[PBEsol] hexagonal SnCu₃ in P6₃/mmc: density of states within about 0.4 eV of the Fermi level = 0.257 states/eV per atom